Simulation summary

According to r²SCAN, Li4MgPt2Al (P-4m2) has an electronic density of states at the Fermi level N(E_F) of 0.29 per eV per atom.

At the r²SCAN level, Ti3SiC (Cmcm) shows an electronic density of states at the Fermi level N(E_F) of 0.61 per eV per atom.